Relaxed structures from a DFT study of these cases:
- a Si vacancy with added 3 H near the interface of nitrided SiO2 on 4H-SiC(11-20)
- a Si vacancy near the interface of nitrided SiO2 on 4H-SiC(11-20)

They can include metastable forms and reference structures, such as a clean host or a free molecule. Learned potentials proposed many of the starting structures, and made any amorphous part.

A periodic cell (C68H7N12O60Si106, charge +3, net moment 2 μB), relaxed in r2SCAN:
253
Lattice="10.6618 0 0 0 10.0772 0 0.2082 1.0451 27.3764" pbc="T T T"
C 2.728 2.127 0.549
Si 2.64 0.168 0.562
Si 0.95 2.872 0.608
Si 9.939 5.388 0.649
Si 8.022 0.399 0.697
Si 0.936 7.836 0.739
Si 6.198 7.819 0.682
C 6.303 9.693 0.688
Si 6.27 2.854 0.756
Si 4.584 5.292 0.751
N 7.851 2.15 0.905
N 0.865 4.635 0.851
N 6.204 4.605 0.898
N 4.625 7.038 0.906
N 10.012 7.134 0.892
N 1.012 9.599 0.851
Si 0.073 0.239 2.149
C 0.042 2.126 2.123
C 8.936 4.667 2.118
C 7.201 7.174 2.143
C 3.617 9.659 2.123
C 8.96 9.7 2.15
Si 5.378 0.265 2.177
C 5.349 2.147 2.238
Si 3.579 2.743 2.177
Si 8.909 2.779 2.157
C 3.583 4.64 2.213
Si 1.817 5.276 2.179
Si 7.164 5.292 2.179
C 1.872 7.153 2.211
Si 3.645 7.755 2.188
Si 8.98 7.801 2.159
Si 2.722 0.219 3.693
Si 8.07 0.25 3.717
C 2.696 2.116 3.718
C 8.064 2.15 3.743
Si 0.915 2.752 3.703
Si 6.268 2.77 3.748
C 0.933 4.64 3.74
Si 4.491 5.277 3.746
Si 9.816 5.287 3.707
C 9.828 7.183 3.74
Si 0.957 7.794 3.734
Si 6.3 7.801 3.713
C 0.939 9.684 3.735
C 6.284 9.691 3.722
C 6.285 4.66 3.754
C 4.516 7.174 3.762
Si 0.059 0.242 5.269
Si 5.394 0.242 5.261
C 0.05 2.132 5.267
C 5.381 2.135 5.283
Si 3.596 2.753 5.262
Si 8.934 2.766 5.277
C 3.606 4.64 5.285
C 8.941 4.652 5.267
Si 1.825 5.276 5.269
Si 7.162 5.289 5.279
C 1.841 7.169 5.275
C 7.172 7.179 5.269
Si 3.619 7.799 5.28
Si 8.949 7.804 5.271
C 3.613 9.685 5.262
C 8.942 9.69 5.273
C 2.718 2.133 6.816
C 8.049 2.138 6.824
Si 0.938 2.76 6.805
Si 6.269 2.764 6.816
C 0.942 4.644 6.812
C 6.276 4.65 6.82
Si 4.496 5.279 6.82
Si 9.826 5.285 6.808
C 4.503 7.172 6.831
C 9.832 7.175 6.814
Si 0.949 7.799 6.8
Si 6.279 7.804 6.803
C 0.946 9.685 6.819
C 6.275 9.689 6.81
Si 2.723 10.318 6.81
Si 8.054 10.324 6.813
Si 1.831 5.278 8.345
C 1.839 7.171 8.33
C 7.158 7.178 8.342
Si 8.935 7.802 8.345
C 5.385 2.135 8.354
C 10.714 2.133 8.35
Si 3.607 2.762 8.36
Si 8.935 2.763 8.363
C 3.612 4.65 8.36
C 8.94 4.648 8.35
Si 7.162 5.287 8.355
Si 3.615 7.8 8.367
C 3.611 9.686 8.361
C 8.94 9.689 8.357
Si 5.392 10.322 8.353
Si 10.717 10.323 8.362
Si 0.924 7.802 9.835
C 2.719 2.133 9.909
C 8.054 2.137 9.914
Si 0.937 2.751 9.894
Si 6.273 2.768 9.891
C 0.939 4.636 9.875
C 6.283 4.647 9.891
Si 4.507 5.276 9.904
Si 9.824 5.277 9.893
C 4.509 7.175 9.937
C 9.824 7.173 9.871
Si 6.288 7.809 9.889
C 0.944 9.687 9.909
C 6.279 9.694 9.892
Si 2.723 10.321 9.907
Si 8.062 10.323 9.91
C 1.796 7.172 11.33
C 10.726 2.124 11.44
C 5.393 2.173 11.43
C 3.621 4.646 11.427
C 8.95 4.636 11.446
Si 1.834 5.259 11.395
Si 7.173 5.277 11.432
C 7.233 7.141 11.355
Si 3.545 7.823 11.42
Si 8.984 7.807 11.43
Si 5.401 10.353 11.423
Si 3.602 2.764 11.457
Si 8.941 2.751 11.469
C 3.613 9.702 11.462
C 8.948 9.695 11.455
Si 10.729 10.31 11.477
H 6.736 7.457 12.27
Si 1.011 7.807 12.88
C 2.698 2.142 13.047
Si 0.92 2.713 13.009
Si 6.273 2.814 12.996
C 0.963 4.621 12.956
C 6.281 4.736 13.027
Si 4.45 5.246 13.017
Si 9.87 5.279 12.966
C 9.913 7.169 12.97
C 6.283 9.848 12.979
Si 2.727 10.349 13.017
Si 8.093 10.321 13.039
C 8.049 2.16 13.053
C 3.917 7.059 13.137
H 6.189 8.773 13.145
C 0.981 9.671 13.082
N 2.35 7.033 13.967
N 10.615 2.011 14.324
N 5.275 2.2 14.302
N 3.53 4.561 14.332
Si 1.965 5.297 14.369
N 9.048 9.601 14.363
Si 5.391 10.545 14.435
Si 3.67 2.84 14.517
Si 7.293 5.374 14.529
N 7.465 7.114 14.542
Si 9.036 7.844 14.497
C 3.672 9.794 14.542
Si 9.039 2.785 14.561
C 9.065 4.689 14.566
Si 10.637 10.341 14.594
Si 3.7 7.985 14.68
H 6.795 7.596 15.133
H 3.165 10.194 15.432
O 6.334 10.021 15.623
O 1.037 5.267 15.693
O 9.894 7.182 15.74
H 8.456 2.278 15.819
O 6.458 4.875 15.81
Si 10.082 5.554 15.934
O 3.173 2.492 16.03
O 4.225 7.401 16.056
O 0.51 9.881 16.075
O 4.188 4.674 17.141
Si 6.471 10.02 17.219
Si 5.775 5.017 17.26
O 9.639 5.079 17.4
Si 3.374 3.309 17.453
Si 4.736 7.603 17.606
O 7.877 9.362 17.574
O 6.469 1.446 17.732
Si 0.597 9.938 17.73
O 5.933 6.539 17.773
O 5.258 9.114 17.776
O 0.473 1.413 18.112
O 1.931 3.575 18.086
O 2.019 9.348 18.223
O 6.452 3.989 18.282
O 4.27 2.485 18.524
O 3.534 7.31 18.621
O 10.147 9.118 18.584
Si 5.879 2.549 18.737
Si 0.986 2.638 19.02
Si 9.929 5.008 19.004
Si 8.592 9.259 19.026
O 0.487 6.022 19.347
O 10.349 3.505 19.422
Si 2.767 8.51 19.407
O 7.922 7.987 19.755
O 8.648 5.465 19.886
O 8.31 10.553 19.963
O 3.915 9.396 20.101
O 6.355 2.287 20.232
O 1.867 2.126 20.266
O 1.781 7.929 20.541
Si 0.68 6.779 20.775
Si 8.446 6.835 20.755
Si 7.251 1.168 20.989
O 9.904 7.375 21.238
Si 4.58 9.806 21.514
O 6.176 10.123 21.475
Si 2.381 1.831 21.756
O 3.796 1.078 21.914
O 1.068 5.708 21.93
O 7.458 6.601 22.003
O 8.095 1.935 22.141
O 1.203 0.955 22.46
O 4.303 8.586 22.542
O 2.618 3.188 22.613
O 9.699 4.112 22.646
O 7.016 4.195 22.934
Si 8.348 3.267 23.038
Si 0.197 5.145 23.176
Si 6.842 5.774 23.267
O 5.31 6.292 23.544
Si 4.953 7.867 23.826
O 10.198 6.365 23.979
O 6.404 8.526 24.046
Si 1.038 10.825 24.051
Si 2.309 3.381 24.183
O 1.194 4.527 24.285
O 10.151 10.702 24.433
O 1.915 9.562 24.517
O 8.607 2.787 24.577
O 7.69 5.98 24.649
O 1.672 2.034 24.817
O 7.572 10.521 25.039
O 3.608 3.734 25.07
Si 9.094 6.653 25.091
O 4.032 8.2 25.141
O 8.898 8.254 25.061
Si 8.915 1.327 25.177
Si 7.442 8.929 25.18
Si 2.867 9.149 25.742
Si 4.049 3.991 26.584
O 9.516 6.109 26.574
O 6.908 8.386 26.614
O 3.404 10.469 26.612
O 9.197 1.317 26.778
O 5.598 3.472 26.821
H 0.403 3.601 26.761
O 4.103 5.618 26.839
O 1.907 8.351 26.791
H 5.982 11.08 27.165

A periodic cell (C68H7N12O60Si106, charge +2, net moment 1 μB), relaxed in r2SCAN:
253
Lattice="10.6618 0 0 0 10.0772 0 0.2082 1.0451 27.3764" pbc="T T T"
Si 2.631 0.178 0.576
C 2.718 2.138 0.554
Si 0.939 2.886 0.619
Si 8.013 0.409 0.71
Si 9.939 5.395 0.662
Si 6.19 7.827 0.694
C 6.296 9.701 0.695
Si 6.262 2.864 0.767
N 0.864 4.648 0.847
Si 4.581 5.297 0.763
Si 0.929 7.847 0.751
N 7.845 2.159 0.906
N 6.203 4.615 0.894
N 4.619 7.047 0.908
N 10.005 7.144 0.895
N 1.003 9.61 0.851
C 0.034 2.135 2.128
C 8.929 4.676 2.119
C 7.197 7.181 2.147
C 3.61 9.667 2.126
Si 0.068 0.248 2.158
Si 5.369 0.275 2.186
C 5.341 2.156 2.24
Si 3.57 2.752 2.186
Si 8.901 2.787 2.163
C 3.576 4.65 2.215
Si 1.808 5.281 2.187
Si 7.156 5.296 2.184
C 1.866 7.161 2.214
Si 3.638 7.763 2.194
Si 8.973 7.809 2.166
C 8.954 9.709 2.154
Si 2.714 0.227 3.7
Si 8.063 0.258 3.723
C 2.688 2.125 3.723
C 8.056 2.159 3.747
Si 0.904 2.759 3.709
C 0.928 4.65 3.742
Si 9.808 5.292 3.713
C 9.821 7.19 3.745
Si 0.951 7.801 3.74
Si 6.292 7.808 3.72
C 0.931 9.692 3.738
C 6.276 9.699 3.726
Si 6.257 2.777 3.754
C 6.279 4.669 3.755
Si 4.481 5.283 3.751
C 4.509 7.182 3.766
Si 0.054 0.247 5.275
Si 5.388 0.248 5.268
C 0.043 2.14 5.271
C 5.374 2.142 5.288
Si 3.586 2.758 5.269
Si 8.924 2.771 5.283
C 3.599 4.648 5.289
C 8.934 4.658 5.27
Si 1.813 5.28 5.274
Si 7.151 5.293 5.283
C 1.832 7.175 5.279
C 7.164 7.185 5.273
Si 3.612 7.805 5.286
Si 8.942 7.81 5.276
C 3.605 9.692 5.266
C 8.934 9.697 5.277
C 2.711 2.139 6.822
C 8.042 2.145 6.829
Si 0.927 2.764 6.812
Si 6.259 2.768 6.822
C 0.936 4.651 6.817
C 6.269 4.656 6.826
Si 4.486 5.283 6.824
Si 9.817 5.289 6.812
C 4.495 7.178 6.836
C 9.824 7.182 6.819
Si 0.942 7.804 6.806
Si 6.271 7.809 6.809
C 0.938 9.692 6.825
C 6.267 9.695 6.816
Si 2.717 10.323 6.815
Si 8.047 10.329 6.818
Si 1.822 5.282 8.349
C 1.831 7.177 8.336
C 7.15 7.184 8.348
Si 8.926 7.807 8.35
C 5.378 2.142 8.361
C 10.707 2.139 8.356
Si 3.599 2.766 8.366
Si 8.927 2.766 8.369
C 3.605 4.656 8.366
C 8.932 4.654 8.356
Si 7.153 5.29 8.359
Si 3.607 7.805 8.372
C 3.604 9.692 8.367
C 8.932 9.694 8.363
Si 5.384 10.326 8.357
Si 10.709 10.327 8.366
Si 0.916 7.807 9.839
C 2.71 2.139 9.915
C 8.045 2.143 9.92
Si 0.928 2.754 9.897
Si 6.265 2.772 9.895
C 0.931 4.641 9.881
C 6.275 4.652 9.899
Si 4.5 5.28 9.905
Si 9.816 5.281 9.894
C 4.503 7.181 9.943
C 9.818 7.178 9.877
Si 6.281 7.814 9.893
C 0.937 9.692 9.915
C 6.272 9.7 9.898
Si 2.714 10.326 9.909
Si 8.053 10.327 9.912
C 1.79 7.177 11.336
C 10.716 2.13 11.445
C 5.383 2.179 11.437
C 3.613 4.652 11.433
Si 1.826 5.263 11.395
Si 7.166 5.281 11.431
C 7.227 7.146 11.361
Si 3.538 7.828 11.42
Si 8.976 7.812 11.43
Si 5.392 10.358 11.423
Si 3.593 2.768 11.457
Si 8.932 2.755 11.47
C 8.941 4.641 11.451
C 3.606 9.708 11.468
C 8.94 9.701 11.461
Si 10.719 10.315 11.476
H 6.729 7.461 12.275
Si 1.003 7.813 12.88
Si 0.91 2.718 13.009
Si 6.263 2.817 12.996
C 0.954 4.627 12.96
C 6.273 4.741 13.033
Si 4.443 5.249 13.016
Si 9.862 5.284 12.964
C 9.907 7.174 12.975
C 6.274 9.854 12.984
Si 8.085 10.325 13.037
Si 2.718 10.354 13.015
C 2.687 2.147 13.052
C 8.038 2.166 13.059
C 3.916 7.064 13.141
H 6.179 8.78 13.145
C 0.973 9.676 13.088
N 2.342 7.039 13.974
N 10.606 2.017 14.33
N 5.266 2.207 14.31
N 3.523 4.567 14.338
Si 1.957 5.301 14.367
N 9.038 9.607 14.37
Si 5.38 10.551 14.433
Si 3.659 2.845 14.513
Si 7.285 5.379 14.526
N 7.46 7.118 14.546
Si 9.03 7.85 14.496
C 3.664 9.8 14.544
Si 9.029 2.789 14.559
C 9.056 4.695 14.569
Si 10.627 10.347 14.591
Si 3.692 7.991 14.678
H 6.78 7.607 15.117
H 3.155 10.199 15.433
O 6.318 10.027 15.629
O 1.03 5.273 15.697
O 9.884 7.188 15.745
H 8.449 2.289 15.823
O 6.453 4.888 15.818
Si 10.073 5.559 15.929
O 3.163 2.501 16.033
O 4.218 7.415 16.062
O 0.498 9.895 16.082
O 4.179 4.685 17.148
Si 6.461 10.03 17.221
Si 5.766 5.029 17.261
O 9.636 5.089 17.403
Si 3.365 3.319 17.45
Si 4.727 7.614 17.608
O 7.869 9.376 17.579
O 6.461 1.454 17.74
Si 0.587 9.952 17.731
O 5.92 6.548 17.785
O 5.253 9.123 17.789
O 0.463 1.426 18.125
O 1.925 3.586 18.092
O 2.009 9.365 18.231
O 6.442 4 18.287
O 4.259 2.495 18.525
O 3.524 7.326 18.625
O 10.138 9.133 18.591
Si 5.868 2.56 18.738
Si 0.981 2.653 19.027
Si 9.924 5.024 19.003
Si 8.583 9.274 19.029
O 0.481 6.039 19.35
O 10.345 3.523 19.43
Si 2.759 8.526 19.411
O 7.912 8.002 19.76
O 8.644 5.482 19.887
O 8.3 10.568 19.968
O 3.906 9.412 20.107
O 6.342 2.3 20.235
O 1.86 2.145 20.276
O 1.774 7.944 20.546
Si 0.672 6.794 20.779
Si 8.438 6.85 20.759
Si 7.241 1.185 20.993
O 9.896 7.394 21.239
Si 4.571 9.819 21.521
O 6.167 10.138 21.48
Si 2.373 1.847 21.768
O 3.788 1.091 21.919
O 1.057 5.723 21.932
O 7.451 6.614 22.005
O 8.087 1.954 22.14
O 1.195 0.969 22.466
O 4.298 8.597 22.543
O 2.613 3.203 22.623
O 9.693 4.126 22.65
O 7.01 4.212 22.935
Si 8.341 3.282 23.045
Si 0.188 5.161 23.184
Si 6.836 5.791 23.275
O 5.303 6.306 23.545
Si 4.944 7.881 23.836
O 10.184 6.381 23.979
O 6.396 8.537 24.048
Si 1.028 10.841 24.06
Si 2.304 3.399 24.197
O 1.19 4.548 24.287
O 10.14 10.719 24.431
O 1.91 9.58 24.519
O 8.598 2.8 24.58
O 7.686 5.994 24.652
O 1.657 2.053 24.82
O 7.561 10.535 25.023
O 3.603 3.747 25.079
Si 9.089 6.669 25.104
O 4.019 8.216 25.14
O 8.888 8.27 25.058
Si 8.903 1.339 25.185
Si 7.432 8.944 25.187
Si 2.856 9.167 25.755
Si 4.042 4.002 26.601
O 9.516 6.125 26.577
O 6.899 8.405 26.616
O 3.395 10.487 26.613
O 9.18 1.321 26.78
O 5.591 3.481 26.825
H 0.395 3.614 26.77
O 4.103 5.629 26.841
O 1.894 8.367 26.792
H 5.972 11.089 27.174

A periodic cell (C68H7N12O60Si106, charge +2, net moment 1 μB), relaxed in r2SCAN:
253
Lattice="10.6618 0 0 0 10.0772 0 0.2082 1.0451 27.3764" pbc="T T T"
Si 2.638 0.183 0.572
C 2.727 2.142 0.553
Si 0.949 2.892 0.62
Si 8.02 0.416 0.707
Si 9.948 5.397 0.664
Si 6.2 7.83 0.692
C 6.304 9.704 0.693
Si 6.27 2.87 0.766
Si 4.588 5.301 0.76
Si 0.936 7.85 0.755
N 7.853 2.165 0.91
N 6.211 4.62 0.895
N 0.874 4.652 0.852
N 4.627 7.051 0.907
N 10.012 7.147 0.901
N 1.011 9.614 0.855
C 0.043 2.14 2.13
C 8.936 4.682 2.123
C 3.617 9.673 2.125
Si 0.074 0.254 2.158
Si 5.377 0.281 2.181
C 5.349 2.162 2.239
Si 3.578 2.758 2.185
Si 8.909 2.793 2.165
C 3.584 4.656 2.214
Si 1.816 5.285 2.192
Si 7.163 5.301 2.185
C 1.873 7.166 2.221
C 7.203 7.186 2.151
Si 3.644 7.768 2.191
Si 8.979 7.814 2.168
C 8.961 9.714 2.155
Si 2.72 0.235 3.696
Si 8.07 0.265 3.722
C 2.695 2.132 3.722
C 8.063 2.166 3.75
Si 0.912 2.767 3.713
C 0.935 4.657 3.747
Si 9.815 5.297 3.717
Si 0.956 7.808 3.745
Si 6.297 7.816 3.718
C 0.938 9.698 3.742
C 6.283 9.706 3.724
Si 6.264 2.784 3.753
C 6.286 4.676 3.756
Si 4.487 5.289 3.75
C 4.514 7.188 3.764
C 9.827 7.196 3.75
Si 0.06 0.256 5.277
Si 5.394 0.258 5.261
C 0.049 2.147 5.276
C 5.38 2.151 5.287
Si 3.591 2.767 5.269
Si 8.93 2.778 5.287
C 3.604 4.655 5.287
C 8.939 4.666 5.275
Si 1.817 5.287 5.281
Si 7.156 5.299 5.285
C 1.836 7.183 5.291
C 7.17 7.191 5.275
Si 3.616 7.814 5.28
Si 8.947 7.818 5.281
C 3.61 9.701 5.263
C 8.94 9.704 5.279
Si 8.055 0.261 6.819
C 2.714 2.148 6.819
C 8.047 2.153 6.834
Si 0.93 2.773 6.82
Si 6.262 2.778 6.823
C 0.94 4.66 6.826
C 6.273 4.666 6.828
Si 4.487 5.292 6.823
Si 9.821 5.295 6.819
C 4.495 7.187 6.828
C 9.83 7.189 6.826
Si 0.948 7.816 6.822
Si 6.271 7.823 6.804
C 0.943 9.701 6.831
C 6.272 9.705 6.811
Si 2.722 10.334 6.81
C 7.168 7.19 8.341
Si 5.387 10.341 8.348
C 10.712 2.149 8.364
C 5.379 2.153 8.357
Si 3.596 2.775 8.368
Si 8.93 2.774 8.378
C 3.606 4.664 8.362
C 8.937 4.663 8.365
Si 1.821 5.291 8.364
Si 7.157 5.295 8.365
C 1.83 7.186 8.36
Si 3.612 7.819 8.366
Si 8.943 7.821 8.364
C 3.607 9.704 8.36
C 8.941 9.704 8.367
Si 10.722 10.335 8.377
C 2.713 2.149 9.913
C 8.045 2.153 9.924
Si 0.931 2.769 9.913
Si 6.261 2.778 9.898
C 0.94 4.659 9.9
C 6.272 4.66 9.897
Si 4.492 5.291 9.904
Si 9.819 5.286 9.911
C 4.504 7.191 9.905
C 9.835 7.183 9.893
Si 0.959 7.82 9.908
Si 6.264 7.841 9.883
C 0.948 9.702 9.928
C 6.276 9.716 9.884
Si 2.727 10.335 9.915
Si 8.061 10.339 9.916
C 7.312 7.111 11.23
C 5.381 2.186 11.428
C 3.614 4.662 11.431
Si 1.831 5.283 11.439
Si 7.16 5.264 11.446
C 1.84 7.191 11.419
Si 5.394 10.373 11.416
C 10.718 2.146 11.451
Si 3.588 2.782 11.465
Si 8.932 2.758 11.484
C 8.945 4.647 11.457
Si 3.617 7.819 11.451
Si 8.997 7.843 11.48
C 3.615 9.716 11.457
C 8.953 9.719 11.46
Si 10.736 10.33 11.497
H 5.519 7.392 12.941
C 6.307 9.867 12.946
C 2.682 2.163 13.045
Si 0.907 2.741 13.027
Si 6.263 2.799 13
C 0.945 4.645 12.983
C 6.28 4.701 13.03
Si 4.469 5.286 13.002
Si 9.856 5.293 12.982
C 4.46 7.145 12.993
C 9.896 7.184 12.98
Si 1.01 7.806 13.001
Si 8.096 10.342 13.047
Si 2.718 10.357 13.019
C 8.045 2.166 13.061
H 6.286 8.786 13.052
C 0.964 9.694 13.088
N 10.599 2.024 14.335
N 5.238 2.189 14.285
N 3.498 4.632 14.317
N 2.024 7.12 14.257
Si 1.901 5.381 14.431
N 9.04 9.601 14.37
Si 5.355 10.513 14.404
Si 3.647 2.891 14.5
Si 7.271 5.366 14.522
N 7.447 7.108 14.502
Si 3.602 7.843 14.494
Si 9.018 7.838 14.511
C 3.667 9.711 14.486
Si 9.023 2.792 14.567
C 9.033 4.689 14.57
Si 10.631 10.355 14.598
H 6.706 7.617 14.972
H 3.158 10.055 15.399
O 6.353 10.063 15.583
O 0.965 5.117 15.746
H 8.436 2.282 15.824
O 6.43 4.874 15.805
O 9.847 7.15 15.758
O 4.257 7.338 15.886
O 3.139 2.523 16.009
Si 10.041 5.52 15.953
O 0.482 9.906 16.089
O 4.145 4.68 17.138
Si 5.732 5.029 17.246
Si 6.409 10.013 17.181
Si 3.327 3.318 17.44
O 9.546 5.071 17.417
Si 4.655 7.592 17.444
O 5.155 9.114 17.641
O 7.795 9.335 17.585
O 6.411 1.426 17.741
O 5.86 6.555 17.748
Si 0.552 9.97 17.736
O 0.384 1.443 18.12
O 1.889 3.575 18.091
O 6.404 3.991 18.27
O 1.98 9.444 18.277
O 3.42 7.327 18.439
O 4.22 2.491 18.515
O 10.096 9.129 18.565
Si 5.829 2.551 18.724
Si 0.932 2.654 19.023
Si 9.871 5.018 19.008
Si 8.544 9.27 19.017
O 0.437 6.034 19.323
Si 2.758 8.497 19.347
O 10.305 3.526 19.446
O 7.896 8.01 19.788
O 8.611 5.484 19.916
O 8.278 10.578 19.941
O 3.974 9.276 20.063
O 6.308 2.295 20.224
O 1.807 2.138 20.271
O 1.793 7.901 20.499
Si 0.666 6.781 20.748
Si 8.434 6.86 20.777
Si 7.219 1.182 20.972
O 9.904 7.395 21.236
Si 4.575 9.762 21.478
O 6.162 10.123 21.467
Si 2.359 1.816 21.74
O 3.755 1.026 21.82
O 1.049 5.703 21.901
O 7.464 6.628 22.039
O 8.065 1.948 22.125
O 1.186 0.955 22.468
O 4.301 8.581 22.549
O 2.653 3.152 22.614
O 9.691 4.107 22.635
O 7.011 4.21 22.936
Si 8.335 3.271 23.029
Si 0.19 5.142 23.158
Si 6.842 5.786 23.289
O 5.308 6.297 23.564
Si 4.949 7.873 23.84
O 10.191 6.353 23.975
O 6.4 8.53 24.057
Si 1.034 10.831 24.061
Si 2.321 3.378 24.178
O 1.206 4.526 24.247
O 10.149 10.707 24.445
O 1.916 9.571 24.523
O 8.599 2.788 24.566
O 7.691 5.977 24.671
O 1.669 2.042 24.82
O 7.572 10.523 25.034
O 3.609 3.742 25.075
Si 9.1 6.652 25.1
O 4.028 8.213 25.15
O 8.899 8.254 25.051
Si 8.909 1.334 25.183
Si 7.445 8.932 25.187
Si 2.865 9.164 25.756
Si 4.05 4.004 26.593
O 9.532 6.124 26.579
O 6.92 8.398 26.623
O 3.401 10.487 26.614
O 9.188 1.332 26.78
O 5.6 3.484 26.825
H 0.405 3.618 26.772
O 4.111 5.63 26.839
O 1.904 8.368 26.801
H 5.982 11.091 27.17
